DFT results

[r2SCAN+rVV10] single Ta atom on suspended pristine single-layer 1H-WSe2, 4% biaxial tension applied, transition state for permeation through the layer (remark: the spin state depends on the k-mesh): m_Hirshfeld(Ta) = 3.33 μ_B, total magnetic moment = 5 μ_B